First-principles data

- Mo4SiCN2 in Pmm2: GGA-PBEsol lowest Γ-point phonon frequency excluding acoustic modes (imaginary reported as negative) 151.8 cm⁻¹, dimensionless electron–phonon coupling λel-ph 0.498, conduction-electron mean free path at 300 K 4.889 nm
- Mn3Pt in P63/mmc, on the lattice of Mn3Pb: r2SCAN meta-GGA lowest Γ-point phonon frequency excluding acoustic modes (imaginary reported as negative) -62.79 cm⁻¹
- Cs2ZrBr5I in I4mm: PET-MAD-S 1.6 (machine-learned potential) lowest Γ-point phonon frequency excluding acoustic modes (imaginary reported as negative) 13.26 cm⁻¹
- Ag2PbBr4 in C2/m, -0.75% biaxial strain in the (010) plane: HSE06 hybrid DFT lowest Γ-point phonon frequency excluding acoustic modes (imaginary reported as negative) 22.09 cm⁻¹
- Pd5Ni in P4/mmm: r2SCAN meta-GGA lowest Γ-point phonon frequency excluding acoustic modes (imaginary reported as negative) 56.80 cm⁻¹
- InPO4 in I-4: r2SCAN meta-GGA lowest Γ-point phonon frequency excluding acoustic modes (imaginary reported as negative) 100.6 cm⁻¹
- CsCaCO3F in P-6m2, on the lattice of CsSrCO3F: GGA-PBEsol lowest Γ-point phonon frequency excluding acoustic modes (imaginary reported as negative) -141.4 cm⁻¹, orientationally averaged electronic relative permittivity εr,∞ 2.597, n∞ (orientational average) 1.612, birefringence (ne − no) -0.119
- Zr2GaN in R-3m: GGA-PBEsol lowest Γ-point phonon frequency excluding acoustic modes (imaginary reported as negative) 122.5 cm⁻¹